Relaxed structures from a DFT study of these cases:
- a Ga dangling bond (backed by two As and one O) with Ge in place of the Ga near the interface of Al2O3 on Ga-terminated GaAs(001)
- a Ga dangling bond (backed by two As and one O) near the interface of Al2O3 on Ga-terminated GaAs(001)

They can include metastable forms and reference structures, such as a clean host or a free molecule. Learned potentials proposed many of the starting structures, and made any amorphous part.

A periodic cell (Al56As48Ga55GeHO95, charge +1, net moment 1 μB), relaxed in HSE06:
256
Lattice="11.3358 0 0 0 11.3358 0 -0.0466 0.1965 31.2178" pbc="T T T"
O 1.751 4.096 0.236
Ga 8.669 8.698 0.157
Ga 2.567 8.822 0.232
Ga 8.163 2.743 0.253
Ga 5.8 5.495 0.322
Ga 0.132 11.255 0.318
Ga 5.263 0.471 0.486
Ga 2.865 2.907 0.976
As 9.813 4.29 1.386
As 1.257 7.149 1.473
As 7.067 7.264 1.482
As 4.101 10.053 1.706
As 9.896 10.055 1.743
As 1.339 1.336 1.918
As 6.965 1.461 1.873
As 4.374 4.441 1.96
Ga 8.461 5.742 2.914
Ga 11.222 2.969 2.991
Ga 2.695 5.844 3.034
Ga 5.613 8.603 2.998
Ga 11.298 8.532 3.053
Ga 8.451 0.044 3.195
Ga 5.706 2.966 3.334
Ga 2.789 11.348 3.299
As 9.852 7.123 4.449
As 9.851 1.562 4.509
As 1.334 4.349 4.452
As 4.169 7.225 4.463
As 7.003 9.956 4.532
As 4.209 1.507 4.618
As 7.141 4.436 4.572
As 1.326 9.922 4.587
Ga 11.266 0.101 5.912
Ga 2.743 2.948 5.938
Ga 5.598 5.805 5.896
Ga 11.276 5.75 5.902
Ga 8.45 8.536 5.909
Ga 5.633 0.075 5.983
Ga 8.483 2.954 5.974
Ga 2.793 8.576 5.975
As 4.197 4.366 7.328
As 9.859 9.998 7.322
As 1.347 1.5 7.36
As 7.051 1.524 7.367
As 9.892 4.352 7.383
As 1.358 7.156 7.358
As 7.017 7.172 7.368
As 4.2 10.004 7.386
Ga 2.776 0.086 8.781
Ga 8.472 0.088 8.75
Ga 5.605 2.94 8.757
Ga 11.276 2.914 8.785
Ga 8.442 5.749 8.775
Ga 2.792 5.764 8.764
Ga 5.622 8.601 8.793
Ga 11.289 8.605 8.761
As 4.206 1.505 10.182
As 9.866 1.485 10.213
As 1.373 4.338 10.162
As 7.027 4.335 10.212
As 4.189 7.193 10.206
As 9.858 7.189 10.178
As 1.369 10.004 10.227
As 7.06 10.031 10.18
Ga 5.651 0.101 11.593
Ga 11.3 0.1 11.647
Ga 2.759 2.909 11.561
Ga 8.416 2.872 11.623
Ga 5.62 5.791 11.604
Ga 11.306 5.774 11.554
Ga 8.461 8.617 11.597
Ga 2.786 8.588 11.669
As 4.161 4.343 12.942
As 9.898 4.319 12.94
As 7.005 7.26 13.031
As 4.265 10.037 13.038
As 1.391 1.535 13.058
As 7.008 1.476 13.119
As 1.351 7.128 13.064
As 9.894 9.98 13.056
Ga 8.513 5.804 14.246
Ga 2.898 0.16 14.432
Ga 5.467 2.941 14.403
Ga 11.302 2.996 14.44
Ga 2.788 5.668 14.44
Ga -0.011 8.593 14.497
Ga 8.456 11.327 14.491
Ga 5.606 8.635 14.565
As 6.985 4.461 15.593
As 9.891 1.504 15.797
As 9.86 7.058 15.838
As 1.591 9.973 15.787
As 3.987 7.245 15.863
As 4.129 1.635 15.994
As 1.38 4.314 15.979
As 7.1 9.974 16.089
Ga 8.247 2.893 16.901
Ga 0.238 0.206 16.99
Ge 5.609 5.889 17.061
Ga 5.826 0.409 17.243
Ga 0.185 5.986 17.338
Ga 8.235 8.072 17.33
Ga 2.42 2.707 17.611
Ga 2.607 8.656 17.738
O 7.016 1.783 17.878
O 6.652 7.177 17.906
O 0.9 7.699 17.924
O 1.313 1.235 18.199
O 11.186 10.412 18.438
O 8.707 3.708 18.459
O 4.315 8.422 18.602
O 4.794 11.264 18.707
Al 11.087 8.71 18.828
O 11.262 5.084 18.929
O 9.408 8.022 18.864
O 2.938 3.88 18.963
O 2.341 9.99 19.239
Al 7.547 2.434 19.496
Al 5.774 7.638 19.556
Al 1.124 11.293 19.572
Al 10.029 3.884 19.686
Al 4.069 9.768 19.782
O 6.356 3.786 20.026
Al 5.211 0.798 20.144
Al 4.368 4.011 20.136
O 4.88 6.019 20.145
Al 1.358 4.772 20.161
O 6.923 0.776 20.318
O 9.14 2.311 20.301
O 0.362 3.177 20.347
O 1.87 6.602 20.302
O 7.306 6.908 20.367
O 6.09 9.335 20.383
Al 8.849 7.692 20.584
O -0.029 8.601 20.595
O 4.353 2.226 20.75
O 9.021 4.921 20.85
Al 7.211 5.194 20.787
O 10.894 11.28 20.78
O 1.855 0.882 21.011
Al 3.463 6.674 21.037
O 3.921 8.406 21.116
O 8.728 9.37 21.108
Al 7.33 10.508 21.2
O 4.282 11.006 21.194
O 3.048 4.642 21.284
Al 9.734 1.128 21.354
Al 0.551 7.079 21.421
O 0.273 5.301 21.644
Al 10.391 9.802 21.6
Al 0.896 2.207 21.675
Al 3.376 1.169 21.852
O 9.861 7.139 22.042
O 8.56 0.243 22.221
Al 5.021 9.264 22.268
Al 9.962 5.269 22.395
O 6.725 5.191 22.497
O 10.758 1.86 22.612
O 2.164 2.725 22.828
O 6.468 10.319 22.829
O 3.542 6.557 22.902
Al 2.97 4.466 23.05
O 1.038 7.676 23.022
O 6.044 7.865 23.035
O 6.658 2.105 23.264
O 9 3.855 23.299
Al 5.38 6.182 23.338
O 10.745 9.681 23.327
O 3.984 0.83 23.472
Al 7.209 3.791 23.505
O 4.62 4.38 23.624
O 3.703 9.39 23.581
Al 7.658 0.341 23.758
Al 10.634 7.621 23.837
Al 2.629 7.909 23.807
Al 9.826 2.464 23.997
O 10.616 5.824 24.018
Al 7.142 8.848 24.1
O 1.482 0.671 24.276
Al 5.332 1.602 24.289
Al 0.375 10.65 24.481
Al 3.073 10.88 24.465
Al 1.523 2.558 24.621
O 2.011 4.433 24.56
O 8.245 10.182 24.562
O 8.77 7.808 24.683
O 8.756 1.39 24.83
O 11.145 3.086 24.949
O 1.761 9.671 25.013
O 6.811 4.216 25.15
O 5.293 6.285 25.084
O 6.423 0.485 25.209
Al 5.006 4.45 25.419
Al 10.863 4.805 25.394
O 4.67 2.641 25.516
O 2.31 7.172 25.472
Al 9.475 9.379 25.512
O 11.013 8.17 25.571
O 6.109 8.951 25.622
O 10.603 10.77 25.829
O 3.987 11.385 25.935
Al 2.233 5.45 26.023
Al 1.325 8.454 26.239
O 9.385 5.132 26.322
Al 5.85 7.33 26.348
Al 7.792 1.142 26.417
O 2.016 2.289 26.373
Al 5.65 10.518 26.381
Al 8.956 7.091 26.508
Al 3.695 1.72 26.602
O 3.746 4.86 26.637
Al 7.603 4.567 26.713
O 0.614 5.228 26.731
O 7.335 6.5 26.817
O 7.916 2.775 27.025
O 8.869 8.9 27.099
O 4.606 7.234 27.584
Al 10.534 11.081 27.56
O 6.686 11.484 27.606
O 9.073 0.684 27.793
Al 0.853 2.292 27.779
O 6.033 4.525 27.776
O 2.082 9.013 27.752
O 4.825 9.835 27.849
O 0.692 0.549 28.025
O 10.666 3.158 27.985
O 9.942 6.909 27.994
Al 10.393 5.167 28.092
O 4.342 1.667 28.215
Al 4.49 5.538 28.254
Al 9.005 2.648 28.416
Al 3.738 8.535 28.391
O 11.006 9.69 28.505
O 8.604 4.508 28.715
Al 9.655 8.54 28.766
Al 4.817 11.306 28.777
Al 1.418 10.347 28.919
O 1.858 2.834 29.115
O 2.997 5.396 29.076
Al 7.687 11.452 29.214
Al 6.93 4.846 29.271
O 3.014 11.287 29.288
Al 3.128 1.712 29.531
O 0.083 5.332 29.581
O 5.657 6.005 29.725
O 8.423 9.842 29.711
Al 1.704 4.576 29.781
O 8.285 1.846 29.868
O 3.507 8.486 30.066
O 6.004 11.449 30.078
H 10.77 0.966 30.404
O 9.782 7.722 30.466
O 1.171 10.143 30.702
O 6.914 4.228 30.911
O 3.933 1.964 31.051
Ga 10.854 6.255 31.135

A periodic cell (Al56As48Ga55GeHO95), relaxed in HSE06:
256
Lattice="11.3358 0 0 0 11.3358 0 -0.0466 0.1965 31.2178" pbc="T T T"
O 1.743 4.091 0.232
Ga 8.67 8.698 0.151
Ga 2.569 8.825 0.225
Ga 8.164 2.747 0.252
Ga 5.801 5.501 0.318
Ga 0.134 11.257 0.313
Ga 5.263 0.473 0.482
Ga 2.863 2.907 0.973
As 9.814 4.294 1.382
As 1.256 7.153 1.468
As 7.068 7.268 1.481
As 4.101 10.056 1.702
As 9.896 10.057 1.738
As 1.338 1.338 1.916
As 6.963 1.464 1.87
As 4.372 4.445 1.953
Ga 8.462 5.744 2.914
Ga 11.22 2.971 2.991
Ga 2.694 5.848 3.034
Ga 5.611 8.607 2.999
Ga 11.297 8.534 3.052
Ga 8.45 0.046 3.193
Ga 5.702 2.969 3.332
Ga 2.788 11.35 3.298
As 1.331 4.352 4.449
As 9.85 7.125 4.446
As 9.848 1.565 4.506
As 4.165 7.229 4.461
As 7 9.959 4.53
As 4.206 1.51 4.614
As 7.139 4.438 4.568
As 1.323 9.925 4.583
Ga 11.262 0.103 5.913
Ga 2.74 2.951 5.94
Ga 5.595 5.807 5.896
Ga 11.272 5.752 5.907
Ga 8.446 8.537 5.912
Ga 5.629 0.079 5.986
Ga 8.478 2.956 5.977
Ga 2.788 8.58 5.979
As 4.194 4.371 7.323
As 9.854 10 7.319
As 1.342 1.504 7.356
As 7.046 1.527 7.366
As 9.887 4.355 7.382
As 1.353 7.159 7.358
As 7.011 7.174 7.365
As 4.194 10.008 7.386
Ga 2.769 0.091 8.788
Ga 8.465 0.087 8.754
Ga 5.599 2.944 8.763
Ga 11.272 2.916 8.79
Ga 2.789 5.768 8.768
Ga 8.434 5.75 8.782
Ga 5.614 8.601 8.799
Ga 11.281 8.607 8.767
As 4.198 1.513 10.182
As 9.86 1.484 10.209
As 1.372 4.341 10.157
As 7.019 4.337 10.214
As 4.181 7.197 10.209
As 9.847 7.193 10.177
As 1.362 10.007 10.225
As 7.051 10.031 10.177
Ga 5.639 0.101 11.596
Ga 2.757 2.922 11.575
Ga 8.41 2.869 11.63
Ga 5.612 5.794 11.618
Ga 11.301 5.775 11.552
Ga 8.441 8.612 11.608
Ga 11.291 0.099 11.654
Ga 2.778 8.597 11.681
As 9.898 4.319 12.926
As 4.151 4.354 12.957
As 6.992 7.26 13.041
As 4.262 10.041 13.04
As 1.382 1.54 13.054
As 6.996 1.472 13.111
As 1.335 7.133 13.059
As 9.879 9.982 13.054
Ga 8.48 5.761 14.247
Ga 2.889 0.164 14.431
Ga 5.497 2.969 14.415
Ga 11.284 2.993 14.442
Ga 2.794 5.716 14.46
Ga 11.307 8.592 14.502
Ga 8.439 11.325 14.499
Ga 5.56 8.611 14.594
As 6.956 4.5 15.614
As 9.871 1.508 15.803
As 9.837 7.043 15.825
As 1.585 9.97 15.778
As 4.058 7.178 15.911
As 4.127 1.644 15.986
As 1.371 4.318 15.962
As 7.091 9.958 16.083
Ga 8.205 2.916 16.882
Ga 0.228 0.203 16.976
Ga 5.818 0.398 17.231
Ge 5.501 5.682 17.318
Ga 0.167 5.979 17.325
Ga 8.195 8.014 17.335
Ga 2.404 2.717 17.6
Ga 2.657 8.569 17.665
O 6.994 1.783 17.884
O 6.641 7.164 17.946
O 0.908 7.682 17.904
O 1.302 1.239 18.187
O 11.171 10.415 18.429
O 8.702 3.69 18.461
O 4.312 8.39 18.657
O 4.796 11.229 18.699
Al 11.106 8.707 18.804
O 11.258 5.078 18.924
O 9.425 8.014 18.852
O 2.885 3.884 18.985
O 2.319 9.982 19.215
Al 7.549 2.438 19.491
Al 1.125 11.291 19.55
Al 5.815 7.633 19.556
Al 10.026 3.878 19.682
Al 4.012 9.75 19.791
Al 5.216 0.778 20.12
O 6.369 3.781 20.063
Al 4.38 4.02 20.116
Al 1.377 4.756 20.135
O 4.928 6.053 20.247
O 6.926 0.753 20.319
O 9.134 2.307 20.312
O 0.351 3.172 20.349
O 1.883 6.592 20.292
O 7.345 6.913 20.392
O 6.076 9.308 20.45
Al 8.884 7.695 20.571
O -0.024 8.592 20.582
O 4.359 2.218 20.715
Al 7.216 5.203 20.8
O 10.901 11.281 20.779
O 9.032 4.913 20.858
O 1.858 0.883 21.002
Al 3.466 6.696 21.046
O 8.74 9.372 21.106
O 3.837 8.442 21.165
Al 7.335 10.502 21.209
O 4.281 11.008 21.189
O 3.068 4.64 21.279
Al 9.738 1.123 21.353
Al 0.568 7.073 21.409
O 0.294 5.296 21.646
Al 10.406 9.798 21.587
Al 0.899 2.205 21.668
Al 3.386 1.171 21.829
O 9.884 7.14 22.044
O 8.567 0.243 22.229
Al 5.024 9.272 22.247
Al 9.98 5.268 22.387
O 6.75 5.201 22.519
O 10.766 1.849 22.616
O 2.16 2.733 22.823
O 6.474 10.326 22.846
O 3.541 6.55 22.913
Al 2.976 4.475 23.037
O 1.05 7.683 23.013
O 6.038 7.872 23.037
O 6.671 2.11 23.268
O 9.017 3.856 23.312
Al 5.387 6.185 23.324
O 10.749 9.684 23.322
O 3.986 0.845 23.463
Al 7.227 3.795 23.508
O 4.626 4.375 23.618
O 3.723 9.401 23.602
Al 7.66 0.345 23.758
Al 10.649 7.622 23.822
Al 2.645 7.919 23.792
Al 9.836 2.458 23.996
O 10.628 5.827 24.018
Al 7.135 8.861 24.091
O 1.488 0.677 24.275
Al 5.335 1.614 24.279
Al 0.379 10.658 24.472
Al 3.079 10.889 24.457
Al 1.531 2.563 24.61
O 2.019 4.436 24.556
O 8.244 10.188 24.571
O 8.773 7.811 24.682
O 8.761 1.393 24.836
O 11.153 3.083 24.953
O 1.763 9.682 25.009
O 5.302 6.283 25.076
O 6.422 0.495 25.211
O 6.815 4.212 25.155
Al 5.008 4.455 25.406
Al 10.868 4.804 25.388
O 4.675 2.646 25.514
O 2.318 7.179 25.465
Al 9.481 9.378 25.502
O 11.019 8.171 25.564
O 6.113 8.954 25.624
O 10.608 10.771 25.823
O 3.989 11.392 25.934
Al 2.24 5.458 26.01
Al 1.331 8.46 26.226
O 9.391 5.13 26.322
Al 5.855 7.33 26.339
Al 7.792 1.147 26.415
O 2.022 2.294 26.369
Al 5.649 10.522 26.371
Al 8.962 7.095 26.497
Al 3.699 1.725 26.597
O 3.752 4.868 26.634
Al 7.605 4.569 26.711
O 0.621 5.23 26.727
O 7.34 6.502 26.815
O 7.918 2.777 27.032
O 8.878 8.905 27.095
O 4.612 7.237 27.58
Al 10.534 11.08 27.552
O 6.681 11.49 27.607
O 2.084 9.016 27.745
O 9.073 0.681 27.794
Al 0.856 2.293 27.769
O 6.041 4.528 27.783
O 4.828 9.839 27.844
O 0.692 0.551 28.018
O 10.67 3.159 27.983
O 9.947 6.911 27.986
Al 10.401 5.17 28.083
O 4.346 1.676 28.211
Al 4.501 5.54 28.25
Al 9.01 2.653 28.418
Al 3.741 8.54 28.383
O 11.009 9.694 28.505
O 8.615 4.512 28.722
Al 9.66 8.541 28.757
Al 4.828 11.315 28.765
Al 1.422 10.351 28.911
O 1.859 2.834 29.109
O 3.021 5.382 29.091
Al 7.692 11.455 29.209
Al 6.941 4.857 29.273
O 3.02 11.291 29.278
Al 3.132 1.714 29.525
O 0.093 5.338 29.572
O 5.673 6.022 29.723
O 8.424 9.844 29.708
Al 1.71 4.574 29.777
O 8.29 1.849 29.869
O 3.503 8.484 30.057
O 6.008 11.453 30.076
H 10.772 0.969 30.399
O 9.783 7.722 30.459
O 1.176 10.15 30.695
O 6.913 4.231 30.909
O 3.932 1.966 31.047
Ga 10.858 6.256 31.128
